Formula; Space group; Functional; V/N [Å³ per atom]
InCr₄NiSe₈; F4̄3m; PET-OMat-S (machine-learned potential); 21.5
Pb₃Mg₂Se₅; R3̄m; MACE-MPA-0 (machine-learned potential); 26.3